Calculated properties

crystal & symmetry & system & functional & lowest zone-center optical phonon frequency (negative if imaginary) [cm^-1] \\
\hline
SnAuSb & P3m1 & at 1.5 GPa & PBEsol & 99.31 \\
Cu$_{5}$Pd & Cmmm & - & PBEsol & 136.2 \\